## bcc rubidium, ε_biax = +0.8% in the (111) plane
PBE results
resistivity times mean free path, ρλ (in the basal plane): 25.01 10⁻¹⁶ Ω m²
resistivity times mean free path, ρλ (along c): 25.14 10⁻¹⁶ Ω m²